DFT results

TiBiCuS4 [Imma] / r2SCAN+rVV10 / electronic DOS in a window of about ±0.4 eV centered on the Fermi energy: 0.144 states/eV per atom
NiRh2CoLa2 [C2/m], -0.8% uniaxial strain along [010] / PBEsol (remark: without LO-TO splitting) / highest optical phonon frequency at Γ: 247 cm^-1
PdLaAs [I4_1md] / HISS / calculated electronic band gap: 0.00 eV
SnInAu [P4/nmm] / PET-OMAD-S (machine-learned potential) / lowest optical-branch frequency at the BZ center (negative for an imaginary mode): 31.13 cm^-1
PdMgO3 [P6_322] / DD-PBE0 / calculated lowest direct bandgap: 3.163 eV
PtK4P2S8 [P-1] / MACE-MPA-0+D3(BJ) (machine-learned potential) / lowest optical-branch frequency at the BZ center (negative for an imaginary mode): 39.82 cm^-1
Cd2KCsCl4Br2 [I4/mmm] / r2SCAN+D4 / formation enthalpy: -1.69 eV/atom
Sn4S6TeSe [Cm] / r2SCAN+D3(BJ) / formation enthalpy: -0.49 eV/atom
RhTa [P2_1/m] / HSE06 (remark: doubtful: it includes the strain energy of another functional's geometry) / energy relative to the P4/mmm phase: -21.02 meV/atom
Mg2In2I3BrCl2 [Fmmm] / PBEsol / electron effective mass m*: 0.26 mₑ
Li3Fr2I4Br [C2/m] / r²SCAN / V/N: 38.6 A^3/atom
MoLa6S12 [R-3] / BLYP / calculated lowest direct bandgap: 0.626 eV